With ωB97X-D3(BJ), we obtain for the transition state of the gas-phase protolysis Pt(CH3)2(cod) + PH3 → Pt(CH3)(PH2)(cod) + CH4 (singlet path, step 1 of 2; cod: 1,5-cyclooctadiene) a platinum–carbon distance for the bond that the reaction cleaves of 2.15 Å, a Mayer bond index of the Pt-C bond that the reaction cleaves of 0.85, a hydrogen–phosphorus distance for the bond that the reaction cleaves of 1.71 Å, a Mayer bond index of the H-P bond that the reaction cleaves of 0.50, a platinum–phosphorus distance for the bond that the reaction forms of 2.49 Å and a MBO of the Pt–P bond that forms in the reaction of 0.55.